First-principles data

r²SCAN gives interstitial boron (B_i) diffusion in orthorhombic dinickel silicide (Pnma, no. 62) (at the highest saddle for diffusion along [010], B next to 4 Ni and 2 Si) a net Bader charge of boron of -1.01 e and a B Bader volume of 8.7 Å^3.
r²SCAN gives cleavage along a (111) plane decorated with B interstitials in cubic iridium (Fm-3m, no. 225) (3.91 B per nm² or 1 per 4 primitive cells of the plane, neutral cell, cut between atomic planes 2.22 Å apart, with B on the relaxed surface after cleaving) a net Bader charge of boron of 0.52 e, a shortest B-Ir interatomic distance of 2.006 angstrom and a B height above the topmost host atom of 1.17 angstrom.
r2SCAN on r2SCAN+rVV10 geometries predicts that a B atom (bonded to 4 H and B; 1.5 Å above the adsorbate-free surface's top heavy atom) of intact adsorbed B2H6 on clean monoclinic HfO2(001) slab (coverage 0.95 per nm²) (remark: the surface is metastable, as it has a lower form; at best metastable, as a reacted form is lower; a bond of the surface opens) has a Bader effective charge of boron in the ground state of 1.80 e, a Bader charge of B with the core hole (hole charge included) of -0.20 e and a gain in QTAIM electron population of the adsorbate due to the core hole (exaggerates the charge transfer) of 0.23.
r2SCAN on r2SCAN+rVV10 geometries gives a B atom (in BCl2; bonded to 2 Cl, and to O of the surface) of the adsorbed product of the step BCl3 → BCl2* + Cl* on bare α-Al2O3(0001) (coverage 0.73 per nm²) (remark: the product may have lower forms) a Bader effective charge of boron in the ground state of 2.19 e.
r²SCAN predicts that hexagonal hafnium diboride (P6/mmm, no. 191) (AlB2-type structure) has a Bader charge of B on the site with 3 B neighbors of -0.82 e and a Bader charge of Hf on the site beside 12 B of 1.63 e.
r²SCAN gives the Be_B–V_N center in hexagonal boron nitride (at the measured lattice, charge -2) an average Bader charge of 2 B atoms 1.6 Å from the defect center of 0.89 e, an average Bader charge of 2 N atoms 2.0 Å from the defect center of -2.25 e, an average Bader charge of 2 N atoms 2.5 Å from the defect center of -2.20 e, an average Bader charge of 2 B atoms 2.6 Å from the defect center of 2.20 e, an average Bader charge of 2 N atoms 3.0 Å from the defect center of -2.23 e and an average Bader charge of 2 B atoms 3.2 Å from the defect center of 2.21 e.
r²SCAN gives interstitial boron (B_i) diffusion in tetragonal Ta4N5 (I4/m, no. 87) (at the highest saddle for diffusion along [001], B next to 1 N, host N displaced off the lattice sites) a net Bader charge of boron of 0.39 e and a B Bader volume of 7.2 Å^3.
r²SCAN gives the B_Al–Hf_Al center in 2H-aluminum nitride (charge -1, atom: B with 3 N at 1.66 to 1.67 Å, 1 Al at 2.32 Å and 1 Hf at 2.35 Å, part of the defect) (remark: the ground state's spin is unsure) a ground-state partial charge on boron from Bader analysis of 1.03 e.
r²SCAN gives B bound to the Al vacancy in tetragonal TiAlN2 (I41/amd, no. 141) (B next to 3 N, one Ti atom moved from its own site to a site of Al) a net Bader charge of boron of 2.17 e and a B Bader volume of 2.2 Å^3.
r2SCAN on r2SCAN+rVV10 geometries predicts that a B atom (in B2H3; bonded to 2 H and B, and to 2 Pt of the surface; one of 2 alike) of reacted B2H6 (split into B2H3 (on Pt) and 3 × H (on Pt)) on pristine Pt(111) (coverage 0.94 per nm²) (remark: other products may be lower) has a Bader effective charge of boron in the ground state of 1.32 e, a Bader charge of B with the core hole (hole charge included) of -0.27 e and a gain in QTAIM electron population of the adsorbate due to the core hole (exaggerates the charge transfer) of 1.43.
r²SCAN predicts that cleavage along a (10-10) plane doped with B at Ga sites in hexagonal gallium nitride (P63mc, no. 186) (wurtzite structure, 1.51 B per nm² or 1 per 4 primitive cells of the plane, neutral cell, cut between atomic planes 1.84 Å apart, with Ga and N outermost on both sides, with B in the crystal before cleaving) has a net Bader charge of boron of 2.18 e, a shortest B-N interatomic distance of 1.65 angstrom and an expansion perpendicular to the sheet of -0.11 angstrom.